DFT-PBEsol run on Al7P5Sb2 (space group R3m) (remark: without LO-TO splitting) finished: highest optical phonon frequency at Γ = 460 cm⁻¹
DFT-r2SCAN run on Na2CuAsS4 (space group I-42m) finished: E_form = -0.62 eV atom⁻¹
r²SCAN+D4 run on Al8NP7 (space group P-4m2) finished: orientationally averaged effective hole mass (harmonic average) = 0.497 m₀
DFT-PBEsol run on Ta2GeB (space group P63/mmc) finished: elastic stiffness constant C33 = 334.4 GPa, elastic stiffness constant C44 = 187.7 GPa, polycrystalline Poisson's ratio ν (Hill average) = 0.316, longitudinal sound velocity vl (polycrystalline) = 5.027 km s⁻¹, S-wave velocity of the polycrystalline material = 2.606 km s⁻¹, θD^el = 356.5 K
r²SCAN+D3(BJ) run on Be2PdO4 (space group Cmmm) finished: orientationally averaged effective hole mass (harmonic average) = 1.987 m₀
r²SCAN-L run on NbRhCu4 (space group F-43m) finished: E_form = -0.12 eV atom⁻¹
r²SCAN0 run on Ca2PdH4 (space group I4/mmm) finished: calculated minimum direct band gap = 2.125 eV
HISS run on rock-salt TiN, (111) biaxial strain, ε = -2.4% finished: calculated bandgap = 0.00 eV; vs experiment: unstrained TiN (rock-salt (B1), Fm-3m): band gap 0 eV (a metal, no gap)
MS1 run on Sc2TiZn (space group P4/mmm) finished: DOS within ~0.2 eV of EF = 0.890 states/eV per atom, mean carrier speed at the Fermi energy = 2.320 10⁵ m/s
DFT-HSE06 run on MoB3 (space group C2/m) finished: cell volume per atom = 8.4 A^3/atom
r²SCAN50 run on wurtzite AlP (space group P63mc), (0001) biaxial strain, ε = -1.6% finished: calculated minimum direct band gap = 5.892 eV; vs experiment: unstrained AlP (zincblende, F-43m): smallest direct gap 3.62 eV (298 K)
DFT-HSE06 run on BaCaSr4In2O2 (space group I4/mmm) finished: cell volume per atom = 28.2 A^3/atom
MS-B86bl run on SrYZn (space group P4/nmm) finished: DOS within ~0.2 eV of EF = 1.119 states/eV per atom
DFT-PBEsol run on Ru3Al2Si (space group P4/mmm) (remark: without LO-TO splitting) finished: highest optical phonon frequency at Γ = 370 cm⁻¹
DFT-HSE06 run on CaSnF6 (space group C2/m) finished: cell volume per atom = 18.8 A^3/atom
DFT-r2SCAN run on Pt2Al3 (space group I4/mmm), in the Co2Al3 lattice finished: DOS within ~0.2 eV of EF = 0.188 states/eV per atom